Computed values

DFT-r2SCAN gives an In atom (neighbours O at 2.05, 2.07, 2.17, 2.24 and 2.26 Å; nearest metal Ga at 3.11 Å; 2.27 Å from the defect) at an O vacancy (charge +2; the missing O was bonded to 3 In; nearest metals In at 2.3 Å, In at 2.5 Å, In at 2.7 Å, In at 3.2 Å and Ga at 3.5 Å) in amorphous InGaZnO4 (cooled at 270 K/ps) (remark: not checked against measurements; a learned potential made the glass; without the cell's charged background, about 0.2 eV higher per unit of positive charge; with the core hole its sign may differ) an In 1s BE shift (initial state only) vs. mean In BE of the defect-free film of 0.07 eV and an initial-state indium 1s core-electron binding energy minus that of the same atom without the defect of 0.55 eV.